compound & case & theory & remark & result \\
\hline
clean α-Al₂O₃(0001) surface & Br atom (bonded to Ti, and to Al of the surface; Br-Ti 2.63 Å, Br-surface Al 2.41 Å) of intact adsorbed TiBr4, coverage 0.73 per nm² & r²SCAN ΔSCF on r²SCAN+rVV10 geometries & not checked against measurements; partly dissociated, with a bond stretched by over 18% & Br 3d5/2 binding energy shift relative to Br bonded to Ti in gas-phase TiBr₄ -1.13 eV; ΔBE_initial(Br 3d5/2) vs. Br bonded to Ti in TiBr₄(g) -0.39 eV; final-state contribution to the Br 3d5/2 core-level shift relative to Br bonded to Ti in gas-phase TiBr₄ -0.74 eV \\
hydroxylated α-cristobalite SiO₂(101) (single silanols, 4.9 OH/nm²) & Br atom (in BrHOSb; bonded to Sb) of the adsorbed product of the step O-SbBr2* + H2O → O-SbBr(OH)* + HBr (earlier: SbBr3 binds at O-H and loses Br as HBr), coverage 0.61 per nm² & HSE06 ΔSCF on r²SCAN+rVV10 geometries & not checked against measurements; the product may have lower forms; less sure, as electrons probably drifted into a level that the hole pulls down & Br 3d5/2 binding energy shift relative to Br bonded to Sb in gas-phase SbBr₃ -0.13 eV \\